DFT results

| formula | symmetry | case | theory | remark | result |
|---|---|---|---|---|---|
| Li5PSe | P4/mmm, tetragonal | in the Li5PS lattice | LDA | - | theoretical minimum direct band gap 1.957 eV |
| MgNdNi2P2 | P-3m1, trigonal | - | HSE12s | - | theoretical bandgap energy 0.00 eV |
| PtCu | Pm-3m | - | WC+SOC | - | electronic DOS in a window of about ±0.2 eV centered on the Fermi energy 1.161 states/eV per atom; Fermi velocity averaged over the Fermi surface 2.802 10⁵ m/s |
| InGaZnO4 | R3m, rhombohedral | +1.5% shear deformation between [11-20] and [1-100] | mBJ | doubtful | directionally averaged hole effective mass (harmonic mean) 1.803 m₀ |